With TPSS, we obtain for trigonal Al3N2Sb (space group P3m1, No. 156) (using the Al3N2As cell parameters) an electronic density of states near the Fermi level (within about 0.2 eV) of 0.413 states/eV per atom.
With HSEsol, we obtain for tetragonal MoIr (space group P4/mmm, No. 123) an electronic density of states near the Fermi level (within about 0.2 eV) of 0.353 states/eV per atom and a mean carrier speed at the Fermi energy of 9.879 10⁵ m/s.
Calculations on rhombohedral InCu2Sn4 (space group R-3m, No. 166) (+1% biaxial strain parallel to (11-20)) with optB86b-vdW yield an electronic density of states near the Fermi level (within about 0.2 eV) of 0.405 states/eV per atom.
With PBEsol, we obtain for CaRhCoP2 (space group I-4m2) (+1.5% shear strain between [110] and [001]) an electronic density of states near the Fermi level (within about 0.2 eV) of 0.625 states/eV per atom, a spin polarization ratio near the Fermi energy of 13.10 %, a maximum local spin moment of 0.450 μB, a strain energy of 0.915 meV per atom and a shear stress σs of 1.354 GPa.